Calculated properties

| crystal | symmetry | theory | excess enthalpy over a mechanical mixture of I4mm RbKLu₂P₂O and I4mm CsKLu₂P₂O [meV/atom] |
|---|---|---|---|
| CsRbK2Lu4P4O2 | Amm2 | r2SCAN meta-GGA | 2.207 |